With r2SCAN+rVV10, we obtain for the 180° domain wall on (110) in polar orthorhombic (Pca21) ZrO2 (with the tetragonal pattern reversed and the polar layers in register) (remark: not checked against measurements) an areal energy density of the domain wall of 156.3 mJ/m², a coherent domain-wall motion barrier per step, with O kept in its cation tetrahedron of 535.5 mJ/m², an E_crit for rigid DW motion (0 K, O remaining in its cation tetrahedron) of 33 MV/cm, a polarization discontinuity across the wall, O retained in its cation tetrahedron of 107.4 μC/cm² and a dilation across the domain wall of -7 pm.

Calculations on a 180° domain wall of (110) orientation in HfO2 in its polar orthorhombic Pca2_1 structure (a twin that exchanges a and b, by the operation (b,a,-c)) with LDA on r2SCAN+rVV10 geometries (remark: not checked against measurements) yield an areal energy density of the domain wall of 564.8 mJ/m² and a coherent domain-wall motion barrier per step, with O kept in its cation tetrahedron of 106.7 mJ/m².